Simulation summary

Crystal, Space group, Functional, Computed lowest direct band-gap energy E_dir [eV]
Rb₂SnCl₄, "C2/m, No. 12", GGA-PBEsol, 2.728